Q: What does DFT (r2SCAN) give for diffusion of the Si vacancy along the coincidence interface of B20 CoSi(001) with Ti-terminated TiN(111) (matched at 6:15 surface cells, rotated by 0°, TiN strained by 1.5% and -2.4%) (remark: this method missed its lab check; an idealized interface; the host has moments that may be an artifact; not relaxed in its magnetic state; the interface was relaxed in a higher electronic state)?
A: The migration barrier along [100] is 1.61 eV, the migration barrier along [010] is 1.61 eV, the lowest activation energy for migration along the boundary minus that in the bulk is 0.53 eV and the migration barrier in the easiest direction minus the bulk's, plus the segregation energy is -0.38 eV.